vacuum-separated HfO2 (011) slab containing 8 cation planes and constructed from the non-centrosymmetric orthorhombic structure (space group Pca2_1), polar axis c, with 1 HCl taken up on each face per 37 Å² cell
functional: r2SCAN+rVV10
remark: not checked against measurements; includes the effect of the field from its faces' net charge; it may have no barrier to the lower form; rough, as the bare film leaves this phase; only metastable
binding energy per adsorbed HCl relative to the pristine film (negative for favorable binding): -1.713 eV